Simulation summary

amorphous InGaZnO4 (cooled at 3 K/ps), Zn atom (bonded to 4 O; 3.41 Å from the defect) at interstitial H (charge -1; as H on metal; nearest metals Ga at 1.6 Å, Zn at 2.0 Å, Ga at 2.7 Å, Ga at 2.8 Å and Zn at 3.0 Å) | r²SCAN (remark: not checked against measurements; a learned potential made the glass; usually not the lowest form at this charge; without the cell's charged background, about 0.2 eV higher per unit of positive charge; with the core hole its sign may differ) | Zn 1s XPS binding energy shift (initial-state approximation) referenced to the mean of all Zn sites in the defect-free film: 0.43 eV | initial-state Zn 1s core-level binding energy shift relative to the same atom in the defect-free structure: -0.09 eV